r²SCAN predicts that the calcium copper silicide Ca2Cu2Si [I4/mmm, no. 139] has a net spin moment of 0.00 Bohr magnetons per atom.